First-principles data

| Compound | Symmetry | Theory | Theoretical electronic band gap [eV] | measured |
|---|---|---|---|---|
| AgPtPS2 | Cmc21 | HSE06 | 0.92 | - |
| Ce3Bi2S | Immm | r²SCAN | 0.00 | - |
| Cs2Zn3S4 | Ibam | HSE06 | 3.98 | - |
| B4C | Cm | HSE06 | 3.80 | B4C (rhombohedral, R-3m): band gap 2.1 eV (298 K, listed as direct) |